Computed values

compound	space group	theory	result
Co5Fe3	#65	r2SCAN	density 8.49 g/cm3; decomposition energy ΔEd (compound minus competing phases) 15 meV atom⁻¹; cohesive energy per atom 4.85 eV atom⁻¹; density of states at the Fermi level 0.68 per eV per atom
GeSb4Se4	#164	r²SCAN+rVV10	density 5.94 g/cm3; decomposition energy ΔEd (compound minus competing phases) 36 meV atom⁻¹; cohesive energy per atom 3.07 eV atom⁻¹; density of states at the Fermi level 0.01 per eV per atom
HfAs	Cmcm	r2SCAN	density 10.91 g/cm3; decomposition energy ΔEd (compound minus competing phases) 88 meV atom⁻¹; cohesive energy per atom 5.72 eV atom⁻¹; density of states at the Fermi level 0.47 per eV per atom
Cu4KSb2	#166	PBEsol	density 6.31 g/cm3; decomposition energy ΔEd (compound minus competing phases) 5 meV atom⁻¹; density of states at the Fermi level 0.26 per eV per atom